formula, space group, method, remark, result
LaRuAl4, Pmma, r²SCAN, -, Im ε_inter at ħω = 0.5 eV 27; Im ε_inter at ħω = 0.75 eV 19; Im ε_inter at ħω = 1 eV 17; Im ε_inter at ħω = 1.25 eV 22; Im ε_inter at ħω = 1.5 eV 31; Im ε_inter at ħω = 2 eV 22
CsMnO4 (cesium permanganate), Pnma, r²SCAN, -, rate of change of the band gap with pressure -44.8 meV/GPa; calculated hydrostatic deformation potential of the gap (dE_g/dlnV) 0.73 eV; calculated V(∂Eg^dir/∂V) 0.69 eV; hydrostatic bulk modulus 16.3 GPa
TaCoRuPt, Pmmm, r²SCAN, -, mean Bader atomic volume of tantalum 12.2 Å3; mean Bader atomic volume of cobalt 11.1 Å3; mean Bader atomic volume of ruthenium 15.4 Å3; mean Bader atomic volume of platinum 18.0 Å3
K2Mn(SO4)2·2H2O, P-1, r2SCAN+U, -, mean Mn spin magnetic moment including the spin polarization it induces 5 μ_B
Mg3Cu4P4, Immm, r²SCAN, -, mean Bader atomic volume of magnesium 5.8 Å3; mean Bader atomic volume of copper 12.8 Å3; mean Bader atomic volume of phosphorus 22.9 Å3
Cs2RbSn2F7, C2/m, r²SCAN, -, mean atomic volume 23.4 Å³/atom
Mn6Sn2CN, P4/mmm, r²SCAN, -, unscreened Drude ħω_p 3.39 eV; minimum Drude plasma frequency over polarization directions 3.26 eV; energy of the lowest plasmon mode 15.55 eV; LSPR quality factor −ε′/ε″ (λ = 633 nm) 0.04; total solar absorptance of an opaque surface 46 %; visible light transmittance of a 10 nm film 30 %
Rb3KTl2I6, C2/m, r2SCAN+rVV10 shifted to the HSE06 gap, -, direct optical absorption onset E_onset at 1 μm⁻¹ 4.31 eV; calculated absorption edge offset above Eg 0.11 eV; direct optical absorption onset E_onset at 10 μm⁻¹ 4.66 eV; direct contribution to the absorption coefficient at 589 nm 0.00 per μm; maximum theoretical PV efficiency for a 0.5-micrometer-thick absorber (direct absorption only) 0.0 %
PrZn11, I41/amd, r²SCAN, -, ⟨ε2^inter⟩ (800–2500 nm) 45
Zn3CoO4, Pmn21, r2SCAN+U shifted to the HSE06 gap, -, n∞ 1.97; ε_inf 3.89; n(589 nm) 2.10; Δn(λ → ∞) 0.011; birefringence Δn at 589 nm 0.014; direct optical absorption onset E_onset at 1 μm⁻¹ 2.38 eV
K2TcI6, P21/c, r2SCAN+rVV10, -, NN Tc–I separation 2.74 Å; NN K–I separation 3.49 Å
LaNiRu, Imma, r²SCAN, -, net magnetic moment μ 0.05 Bohr magnetons per atom
Sr6AgIn5, Cmmm, r²SCAN, -, hyperbolic window width 0.00 eV; ⟨ε2^inter⟩ (800–2500 nm) 24
Ni5GaSb, P4/mmm, r²SCAN, -, enthalpy of formation -0.18 eV/atom
MgVRh, I4/mmm, r²SCAN, -, R at λ = 450 nm 61 %; R at λ = 550 nm 60 %; R at λ = 633 nm 63 %; R at λ = 650 nm 63 %
BaIrAgGa2, P4/mmm, r²SCAN, -, number of 4s electrons per gallium atom in filled states 1.4; occupied Ga 4s band centre relative to EF -6.55 eV; number of 4p electrons per gallium atom in filled states 2.3; occupied Ga 4p band centre relative to EF -2.99 eV
full-Heusler Ru2CrAl, -, r²SCAN, -, NN Ru–Al separation 2.57 Å; NN Ru–Cr separation 2.57 Å
La12Ru2Pt5, C2/m, r²SCAN, -, net magnetic moment μ 0.03 Bohr magnetons per atom
GdPtSbO6, P312, r²SCAN, -, principal EFG component Vzz at the Gd site -8.92 ×10²¹ V/m²; η of the EFG at Gd 0.00; absolute value of the nuclear quadrupole coupling constant of gadolinium 274 MHz; frequency of the uppermost Gd NQR line 137 MHz; principal EFG component Vzz at the Sb site 6.18 ×10²¹ V/m²; η of the EFG at Sb 0.00
Na3PrTb2Te6, C2/m, HSE, 4f levels left out, "calculated minimum vertical gap between the valence and conduction bands 2.34 eV; bandgap calculated with spin–orbit coupling (SOC) 1.43 eV; calculated direct gap Eg,dir with spin-orbit coupling included 2.21 eV"
WPt8, I4/mmm, r²SCAN, -, C11 389 GPa; C12 205 GPa; C13 242 GPa; C33 373 GPa; C44 111 GPa; C66 69.3 GPa
Mn3Sb(PO4)4, Cm, r2SCAN+U, -, Mn 3d partial density of states at the Fermi level per eV per Mn atom 0.54; Sb 5s partial density of states at the Fermi level per eV per Sb atom 0.016; Sb 5p partial density of states at the Fermi level per eV per Sb atom 0.008; P 3p partial density of states at the Fermi level per eV per P atom 0.007; O 2p partial density of states at the Fermi level per eV per O atom 0.070
KIn2F7, Immm, r²SCAN, -, NN In–F separation 2.08 Å; NN K–F separation 2.75 Å
Mn(H2SO4)2(HSO4)2, P21/c, r2SCAN+U+rVV10, -, C11 38.5 GPa; C12 26.3 GPa; C13 9.9 GPa; C22 64.4 GPa; C23 10.5 GPa; C33 24.3 GPa
Sn6Te5Se, C2/m, r2SCAN+rVV10, -, mean Bader atomic volume of tin 25.5 Å3; mean Bader atomic volume of tellurium 37.2 Å3; mean Bader atomic volume of selenium 31.4 Å3
K2ThF7, C2/c, r²SCAN, -, mean atomic volume 15.5 Å³/atom
Gd2Ir3Al9, Cmcm, r²SCAN, -, NN Ir–Al separation 2.55 Å; NN Gd–Al separation 3.05 Å
PbAlPuO6, P-31c, r²SCAN, -, net magnetic moment μ 0.00 Bohr magnetons per atom
Y6AsTe5, C2/m, r2SCAN+rVV10, -, enthalpy of formation -1.64 eV/atom
Y3ZrAl8, R3m, r²SCAN, -, "resistivity × MFP, worst axis 38.9 ×10⁻¹⁶ Ω m²"
HgCdZnF6, P-31c, HSE, -, calculated band gap Eg 4.06 eV
MgUF6, Fm-3m, r2SCAN+U shifted to the HSE06 gap, -, n∞ 1.41; ε_inf 2.00; n(589 nm) 1.42; Abbe no. 68; direct optical absorption onset E_onset at 1 μm⁻¹ 6.81 eV; calculated absorption edge offset above Eg 3.20 eV